According to GGA-PBEsol, gold aluminum sulfide (AuAlS$_{2}$) (R$\bar{3}$m) has a m$_{h}$* (harmonic average over directions) of 0.600 m_e, an arithmetic mean of the Voigt and Reuss shear moduli of 30.48 GPa, a modulus of elasticity (Hill average) of 81.79 GPa, an elastic stiffness coefficient c$_{11}$ of 113.6 GPa and an elastic stiffness coefficient c$_{12}$ of 38.71 GPa.